Crystal, Space group, Theory, Result
LaScS₂, R3m, r²SCAN, intrinsic resistivity at 300 K 32.0 uOhm cm
Sr₃BSbO₃, P6₃/mmc, r²SCAN, calculated minimum vertical band gap 2.661 eV